{"formula": "MoSeTe", "sg": "Amm2", "xc": "SevenNet-0 (machine-learned potential)", "remark": "doubtful: it includes the strain energy of another functional's geometry", "relative energy vs. Pm ordering [meV atom⁻¹]": 10.68}